Calculations on quaternary Heusler CrFeCoGa with PET-OMat-S (machine-learned potential) yield a ΔEf of -0.03 eV atom⁻¹.